| Compound | Space group | Method | Remark | Highest polar longitudinal optical phonon frequency [1/cm] |
|---|---|---|---|---|
| Ba3NiSb2O9 | P63/mmc | r2SCAN+U and HSE06 | - | 740 |
| Cu1 O9 P3 | Cc, No. 9 | r2SCAN and HSE06 | - | 1300 |
| NaPt2Se3 | P63mc | DFT-r2SCAN | - | 229 |
| H6 Os1 Sr2 | Fm-3m, No. 225 | DFT-r2SCAN | - | 1667 |
| Ag1 Au1 F7 | Pnma, No. 62 | r2SCAN and HSE06 | has imaginary modes | 666 |
| Mn2 O8 Sn3 | C2/m, No. 12 | r2SCAN+U and HSE06 | - | 678 |
| In1 La3 Mn1 S7 | P63, No. 173 | r2SCAN and HSE06 | - | 371 |
| Cs2 H4 Mg1 | I4/mmm, No. 139 | DFT-r2SCAN | - | 1101 |